| Compound | System | Functional | Result |
|---|---|---|---|
| the fifth transition state in the aqueous cleavage of the Si-O bond of Si(NH2)3-OSiH3 (a cluster model of silicon oxynitride) by water (helped by H3PO4) | 3 further explicit waters, etchant at 1 mol/L, associative path; at this point: Si-O forms and H transfer | B3LYP-D4/C-PCM | Si–O distance to the leaving group 1.640 Å; imaginary frequency (absolute value) 95 cm⁻¹; length of the forming Si–O bond 2.830 Å; angle of the bond being formed to the leaving-group bond 167 deg |
| first intermediate in the cleavage of the Si–O bond of the SiO$_{2}$ cluster model Si(OSiH$_{3}$)$_{2}$F-OSiH$_{3}$ by HF$_{2}$⁻ in water | 3 further explicit waters, etchant at 1 mol/L, associative path; at this point: adduct | B3LYP-D4/C-PCM | Si–O distance to the leaving group 1.676 Å |
| transition state of the gas-phase silylation Rh(acac)(cod) + Si2H6 → Rh(SiH3)(cod) + SiH3OC(CH3)(CHC(CH3)(O)) | singlet path, step 2 of 2; acac: acetylacetonate, cod: 1,5-cyclooctadiene | ωB97X-D3(BJ) | d(Si–O) for the bond formed by the reaction 1.76 Å; silicon-oxygen bond order from Mayer analysis for the bond that the reaction forms 0.73 |
| the second transition state in the aqueous cleavage of the Si-O bond of Si(CH3)3-OSiH3 (a cluster model of a low-k organosilicate) by OH⁻ | 3 further explicit waters, etchant at 1 mol/L, associative path; at this point: Si-O breaks | B3LYP-D4/C-PCM | Si–O distance to the leaving group 2.299 Å; imaginary frequency (absolute value) 107 cm⁻¹ |